SnSi6C7 (I-4m2, #119) was studied in r²SCAN, where its lowest optical phonon frequency at Γ (imaginary shown as negative) equals 121.7 1/cm, its mean κ_lat (T = 300 K) equals 171.4 W/(m·K), its κL perpendicular to c at 300 K equals 222.6 W/(m·K) and its average κL at 300 K (isotopically pure) equals 207.9 W/(m·K).
Within r²SCAN+D3(BJ), GaSF (R3m, #160) (at 2 GPa) is found to have a lowest optical phonon frequency at Γ (imaginary shown as negative) of 111.5 1/cm.
Within PET-OMat-S (machine-learned potential), MnFeSn2 (Fm-3m, #225) is found to have a lowest optical phonon frequency at Γ (imaginary shown as negative) of 150.0 1/cm.
Within GGA-PBEsol, Ag2HPS4 (P1, #1) is found to have a lowest optical phonon frequency at Γ (imaginary shown as negative) of 29.84 1/cm, a mean electronic dielectric constant ε∞ of 7.125 and a n∞ (orientational average) of 2.669.
La2InCuSi2 (P-6m2, #187) was studied in GGA-PBEsol, where its lowest optical phonon frequency at Γ (imaginary shown as negative) equals -95.82 1/cm.
Y2In (P63/mmc, #194) (+1.2% uniaxial strain along [1-100]) was studied in r²SCAN, where its lowest optical phonon frequency at Γ (imaginary shown as negative) equals 68.06 1/cm.
Be2GeSiP4 (I-4, #82) was studied in GGA-PBEsol, where its lowest optical phonon frequency at Γ (imaginary shown as negative) equals 153.1 1/cm, its mean κ_lat (T = 300 K) equals 68.12 W/(m·K), its κL perpendicular to c at 300 K equals 69.02 W/(m·K), its lattice thermal conductivity κL along c at 300 K equals 66.34 W/(m·K) and its average κL at 300 K (isotopically pure) equals 76.27 W/(m·K).
V2Mn (I4/mmm) was studied in r²SCAN, where its lowest optical phonon frequency at Γ (imaginary shown as negative) equals 233.8 1/cm.